Formula; Space group; System; Functional; Remark; Result; expt.
LuSbO4; I41/a; -; HSE06; -; calculated band gap 4.19 eV; -
Sc4Nb4Sn3Ge; I4mm; -; AM05; -; density of states within about 0.4 eV of the Fermi level 0.802 states/eV per atom; -
BeH2; I-42d, No. 122; -2.4% uniaxial strain along [100]; r²SCAN; -; "lattice constant c 6.087 Å; density 0.774 g/cm³; mean distance to the nearest neighbour 1.423 Å; shortest distance from H to its first shell of neighbours 1.422 Å; longest distance from H to its first shell of neighbours 1.426 Å; mean transverse strain 0.134 %"; unstrained BeH2 (amorphous): density 0.65 g/cm³ (298 K)
VMoSi2; Pmm2, No. 25; -; PET-MAD-S 1.6 (machine-learned potential); doubtful: it relaxed to a cell whose proportions differ from the given one's by over 8%; bulk modulus 184 GPa; -